Calculated properties

Q: What does WC give for Y3Sc2 in R-3m?
A: The calculated band-gap energy is 0.00 eV.

Task: estimate the r²SCAN+rVV10 result for the (111) surface of Y2Ni6B in Fm-3m (4.5 Å film).
Answer: calculated band-gap energy 0.00 eV

Task: estimate the MS-PBEl result for ordered Ta$_{0.75}$Nb$_{0.25}$NiPt in Pmm2.
Answer: calculated band-gap energy 0.00 eV

Q: What does PBEsol give for the (001) surface of α-RhBi$_{2}$ (t$_{film}$ = 9.3 Å)?
A: The calculated band-gap energy is 0.00 eV.
Measurements on bulk RhBi2 (phase not stated) find a band gap of 0 eV (a metal, no gap).

Task: estimate the optB88-vdW result for BaRuZnP in P4/nmm.
Answer: calculated band-gap energy 0.00 eV

Task: estimate the HISS result for the (010) surface of MnFe2Ni3 in Amm2 (5.2 Å film).
Answer: calculated band-gap energy 0.00 eV

Task: estimate the HSE06 result for the (10-10) surface of WRh5 in P-62m (8.1 Å film).
Answer: calculated band-gap energy 0.00 eV

Q: What does HISS give for Ni$_{2}$AgIn$_{2}$ in P-3m1?
A: The calculated band-gap energy is 0.00 eV.